Within Boltzmann equation in r2SCAN+rVV10, wurtzite-stannite Cu$_2$MgSiS$_4$ is found to have a r2SCAN BTE coherent share of κ$_{lat}$ at 300 K of 3.00 %, a ratio of maximum to minimum directional lattice thermal conductivity at 300 K from the Boltzmann transport equation with the r2SCAN functional of 1.32, a worst-direction phonon thermal conductivity k$_{ph}$ at 300 K (Boltzmann transport, r2SCAN) of 4.22 W/(m K), a r2SCAN BTE mode-averaged phonon linewidth normalized by frequency at 300 K of 2.50 % and an average lattice thermal conductivity at 300 K from the Boltzmann transport equation with r2SCAN of 4.97 W/(m K).
Within Boltzmann equation in r2SCAN+rVV10, chalcopyrite MgSnAs$_2$ is found to have a r2SCAN BTE coherent share of κ$_{lat}$ at 300 K of 0.94 %, a ratio of maximum to minimum directional lattice thermal conductivity at 300 K from the Boltzmann transport equation with the r2SCAN functional of 1.04, a worst-direction phonon thermal conductivity k$_{ph}$ at 300 K (Boltzmann transport, r2SCAN) of 12.81 W/(m K), a r2SCAN BTE mode-averaged phonon linewidth normalized by frequency at 300 K of 0.77 % and an average lattice thermal conductivity at 300 K from the Boltzmann transport equation with r2SCAN of 12.99 W/(m K).